First-principles data

Within RPA@r²SCAN, Ni2InBi (P4mm) (remark: doubtful: it includes the strain energy of another functional's geometry) is found to have a formation energy of 0.10 eV per atom.
LaNiNb2O7Cl (P4/mmm) was studied in DFT (PBEsol) (remark: doubtful), where its formation energy equals -2.51 eV per atom.
MnCo2Pt9 (P4/mmm) was studied in DFT-LDA, where its density of states within about 0.4 eV of the Fermi level equals 1.213 states/eV per atom, its spin polarisation near the Fermi level equals -29.11 % and its largest spin moment on one atom equals 3.562 μB.
Within PBEsol+D3(BJ), AsFCl2 (Cm) (at 4 GPa) is found to have a hole mass (harmonic mean over directions) of 1.126 m_e.
Within r2SCAN meta-GGA, Sr2PtCd3Ga4 (P-4m2) is found to have a formation energy of -0.44 eV per atom.
WAs2 (Pa-3) was studied in r2SCAN meta-GGA, where its formation energy equals 0.57 eV per atom.
Ge2H7NS (Cc) was studied in r²SCAN+rVV10+SOC, where its hole mass (harmonic mean over directions) equals 1.723 m_e.
Sc2Zr3Co2 (C2/m) was studied in r2SCAN meta-GGA, where its shortest distance from Zr to its first shell of neighbours equals 2.526 Å and its longest distance from Zr to its first shell of neighbours equals 2.782 Å.
Within r2SCAN meta-GGA, Sr4PbSe5 (I4/mmm) (cell parameters taken from Sr4PbS5) is found to have a mean electron effective mass of 0.19 electron masses.
Within mBEEF, Mo2PtCo5 (Amm2) is found to have a density of states within about 0.2 eV of the Fermi level of 0.638 states/eV per atom, a spin polarisation near the Fermi level of 23.20 % and a largest spin moment on one atom of 1.072 μB.
Within r2SCAN meta-GGA, Pb3Zn4S7 (Cm) is found to have a formation energy of -0.73 eV per atom.
BaRu2Sb2 (I4/mmm) was studied in DFT (PBEsol), where its formation energy equals -0.42 eV per atom.
Within WC, CaSn2Te3 (Immm) (remark: doubtful: it includes the strain energy of another functional's geometry) is found to have a formation energy of -0.71 eV per atom.
BaAl2ZrO6 (P21/c) was studied in MACE-MPA-0 (machine-learned potential), where its shear modulus (Hill average) equals 62.00 GPa, its Young's modulus (Hill average) equals 157.5 GPa, its Poisson's ratio (Hill average) equals 0.270, its longitudinal speed of sound in a polycrystal equals 6.681 km/s, its transverse speed of sound in a polycrystal equals 3.750 km/s and its elastic Debye temperature equals 512.4 K.
Within WC, a sheet of MgCl2 is found to have a hole mass (harmonic mean over directions) of 0.948 m_e.
CoCu (Amm2) was studied in PET-OMat-S (machine-learned potential), where its lowest optical phonon at the zone centre (negative if imaginary) equals 92.44 cm⁻¹.